Computed values

Task: estimate the RPBE on r2SCAN geometries result for vacancy-assisted Ca migration in cubic HfC in Fm-3m, #225 (on Hf's site, paired with a vacancy of Hf, rich limits set by the pure elements or spontaneous vacancies, ignoring other compounds) (remark: the same calculation in r2SCAN missed its lab check; an upper bound; a lower path may be missing; diffusion in real samples may be far faster).
Answer: activation energy of diffusion with equilibrium vacancies, Hf-rich 10.78 eV and activation energy of diffusion with equilibrium vacancies, C-rich 9.66 eV

Q: What does DFT (r2SCAN) give for Ca migration by the vacancy mechanism in TaN in P-6m2 (on Ta's site, paired with a vacancy of Ta, rich limits set by the pure elements or spontaneous vacancies, ignoring other compounds) (remark: this method missed its lab check; a structure wasn't relaxed in its final electronic state; diffusion in real samples may be far faster)?
A: The activation energy of diffusion with equilibrium vacancies, Ta-rich is 6.66 eV and the activation energy of diffusion with equilibrium vacancies, N-rich is 4.00 eV.

Q: What does DFT (r2SCAN) give for vacancy-assisted Re migration in tetragonal Nb₄N₃ in I4/mmm, #139 (on Nb's site, paired with a vacancy of Nb, rich limits set by the pure elements or spontaneous vacancies, ignoring other compounds) (remark: this method missed its lab check; diffusion in real samples may be far faster)?
A: The activation energy of diffusion with equilibrium vacancies, Nb-rich is 5.18 eV and the activation energy of diffusion with equilibrium vacancies, N-rich is 3.55 eV.

Task: estimate the optB86b-vdW on r2SCAN geometries result for vacancy-assisted Co migration in tetragonal IrO₂ in P4₂/mnm, #136 (on Ir's site, paired with a vacancy of Ir, rich limits set by the pure elements or spontaneous vacancies, ignoring other compounds) (remark: the same calculation in r2SCAN missed its lab check; a lower path may be missing; diffusion in real samples may be far faster).
Answer: activation energy of diffusion with equilibrium vacancies, Ir-rich 7.15 eV and activation energy of diffusion with equilibrium vacancies, O-rich 4.31 eV

Task: estimate the PBEsol on r2SCAN geometries result for vacancy-assisted Na migration in cubic Ni₃Si in Pm-3m, #221 (on Ni's site, paired with a vacancy of Ni, rich limits set by the pure elements or spontaneous vacancies, ignoring other compounds) (remark: the same calculation in r2SCAN missed its lab check; an upper bound; diffusion in real samples may be far faster).
Answer: activation energy of diffusion with equilibrium vacancies, Ni-rich 2.52 eV and activation energy of diffusion with equilibrium vacancies, Si-rich 1.82 eV

Task: estimate the optB86b-vdW on r2SCAN geometries result for vacancy-assisted Ir migration in cubic RuSi in Pm-3m, #221 (on Si's site, paired with a vacancy of Si, rich limits set by the pure elements or spontaneous vacancies, ignoring other compounds) (remark: the same calculation in r2SCAN missed its lab check; an upper bound; diffusion in real samples may be far faster).
Answer: activation energy of diffusion with equilibrium vacancies, Ru-rich 1.52 eV and activation energy of diffusion with equilibrium vacancies, Si-rich 2.12 eV

Q: What does RPBE on r2SCAN geometries give for vacancy-assisted Cu migration in cubic AlSc in Pm-3m, #221 (on Sc's site, paired with a vacancy of Sc, rich limits set by the pure elements or spontaneous vacancies, ignoring other compounds) (remark: the same calculation in r2SCAN missed its lab check; the whole cell distorts, so it may depend on the cell's size; may not be converged with the cell's size; an upper bound; diffusion in real samples may be far faster)?
A: The activation energy of diffusion with equilibrium vacancies, Sc-rich is 2.40 eV and the activation energy of diffusion with equilibrium vacancies, Al-rich is 1.54 eV.

Task: estimate the DFT (r2SCAN) result for vacancy-assisted Pd migration in orthorhombic TiSi₂ in Cmcm, #63 (on Ti's site, paired with a vacancy of Ti, axes a < c < b, rich limits set by the pure elements or spontaneous vacancies, ignoring other compounds) (remark: this method missed its lab check; diffusion in real samples may be far faster).
Answer: activation energy of diffusion with equilibrium vacancies, Ti-rich 6.69 eV and activation energy of diffusion with equilibrium vacancies, Si-rich 5.28 eV